Calculated properties

| Crystal | Symmetry | System | Theory | Substitution energy E_sub [eV] |
|---|---|---|---|---|
| FeCo7Ni2 | P-1 | Ru substituting for Co (next to 9 Co, 1 Fe and 2 Ni), 1 in 21 | SevenNet-l3i5 (machine-learned potential) | 0.4 |
| full-Heusler Ru2SnZr | - | Al_{Sn} center, substituted fraction x = 1/8 | DFT (PBEsol) | -0.4 |